DFT results

compound; space group; case; theory; remark; mean tensile surface stress (τ11 + τ22)/2 [N/m]
CaAg₂F₆; P-1; (1-10) face, F termination above F, F and CaAg₂; r2SCAN+rVV10; -; 1.0
V₈GaC₄; C2/m; (001) face, a half layer of Ga termination above V; r2SCAN; -; 1.3
MnSnSb; Fmmm; (111) face, Sn termination above Mn; r2SCAN; -; 0.7
Heusler ScPd₂In; -; (100) face, a half layer of Pd termination above ScIn; r2SCAN; -; 1.4
RuAl₆; Cmcm; (001) face, a half layer of Al termination above Al; r2SCAN; -; 1.9
Dy₂Mo₂O₇; I4₁/a; (100) face, a half layer of O termination above a half layer of DyMo, a half layer of O and DyMoO₃; r2SCAN+U; 4f levels left out; 1.5
VIrSi; Pnma; (210) surface, ending in Si over V; r2SCAN; -; 2.4
Sc₃PdPt₂In₃; P-62m; (10-10) face, a half layer of ScPdIn termination above In; r2SCAN; -; 0.8
Sc₂RuIn; P4/mmm; (101) face, a half layer of In termination above Sc; r2SCAN; -; 2.0
SrAuAl₂; Cmcm; (100) face, SrAuAl₂ termination above SrAuAl₂; r2SCAN; -; 0.6
ScTaGe; P4/nmm; (100) surface, ending in ScTaGe over ScTaGe; r2SCAN; -; 1.8
ordered Hg₀.₂Cd₀.₈O; C2/m; (101) face, HgCd₄O₅ termination above HgCd₄O₅; r2SCAN; -; 3.1
Sc₂S; P4/nmm; (001) face, S termination above Sc; r2SCAN; -; 1.3
TmCd₃; Cmcm; (010) face, 2 Cd termination above Tm; r2SCAN; -; 0.7
PtPb; P63/mmc; (10-11) surface, ending in half a plane of Pt over Pb; r2SCAN; -; 0.2
L21 Ni₂CuSn; -; (100) face, a half layer of Ni termination above CuSn; r2SCAN; -; 0.2
IrO₃; P6₃22; (0001) face, a half layer of O termination above Ir; r2SCAN; -; -0.7
Rb₂Co₃S₄; Ibam; (110) face, Rb termination above 2 S; r2SCAN; -; 0.1
C₁₂H₁₂F₄O₈Zn; P-1; (01-1) face, a half layer of H termination above H; r2SCAN+rVV10; -; 0.0
Hf₂NbIn; P4/mmm; (101) face, a half layer of Nb termination above Hf; r2SCAN; -; 1.1
BaAu₂SnS₄; C222₁; (010) face, Ba termination above 2 S; r2SCAN+rVV10; -; 0.1
Ca₁₀Pt₇Si₃; P6₃/mcm; (10-11) face, a half layer of Pt termination above Si, Ca, CaPt, Ca, Ca, Ca, Pt, PtSi, Pt, Ca, Ca, Ca, CaPt, Ca, Si, 2 Pt and Si; r2SCAN; -; 0.5
La₂Sn₅; Cmmm; (010) face, Sn termination above La; r2SCAN; -; -1.4
Ca2Pt2Ge; C2/c; (11-1) surface, ending in CaGe over Pt; r2SCAN; -; 1.1
half-Heusler YNiSb; -; (100) face, a half layer of Ni termination above YSb; r2SCAN; -; 0.1
Nb₆RhPd; Pm-3; (110) face, a half layer of Nb termination above 2 Nb and RhPd; r2SCAN; -; 1.9
Ba2La2ZnW2O12; R-3; (0001) surface, ending in Ba over 3 O; r2SCAN; -; -0.1
FeB₄O₇; P2₁/m; (10-1) face, O termination above B; r2SCAN+U; -; 2.8
CaBiS₂F; P4/nmm; (112) face, S (out of CaS) termination above Bi, a half layer of F, S, Ca (out of CaS) and CaS; r2SCAN+rVV10; -; 0.4
Ni₃Cu; R-3m; (10-14) face, Ni₃Cu termination above Ni₃Cu; r2SCAN; -; 2.0
PtSnTe; P213; (110) surface, ending in half a plane of Te over Pt2SnTe; r2SCAN; -; 0.9
TiP₂; Pnma; (210) face, Ti termination above P; r2SCAN; -; 1.4